DFT results

We ran DFT (r2SCAN) on a regular Ge-Ge bond near the interface of GeO2 on Ge(001) (1.1 Å into the Ge from interface 1, total charge 0, reaction: Ge-Ge + HCl → Ge-Cl + H-Ge) (remark: one path at one site in one model; may include a change elsewhere in the stack; an end point may not be fully relaxed; not checked against measurements) and found that its E_IS − E(site⁰) − E(HCl, gas) is 0.52 eV and its TS energy referenced to the separated reactants, neutral site and gas-phase HCl is 2.35 eV.